Computed values

heterostructure of monolayer PtSe2 on polar monolayer CuBiP2Se6, (√3×√3)R30° on (1×1) supercells, strain on the polar layer, polarization reversed from away from PtSe2 to toward PtSe2
functional: optB86b-vdW
remark: not checked against measurements
shift of the electrostatic potential in the vacuum above relative to that in the vacuum below: 0.523 V
change in the interlayer electrostatic potential offset (mean over PtSe2 atoms minus mean over polar-layer atoms): 0.212 V